- Ti₄GeCSn₂ (Pm, monoclinic): DFT (PBEsol) mean distance from the Ti site to its first shell of neighbours 2.557 Å
- LaYTi₂O₆ (Pm, monoclinic): DFT (PBE) mean distance from the Ti site to its first shell of neighbours 2.090 Å